Calculated properties

## FeGeTe3 in Pmn2_1
r2SCAN+rVV10 results
total magnetic moment per atom: 0.00 μ_B/atom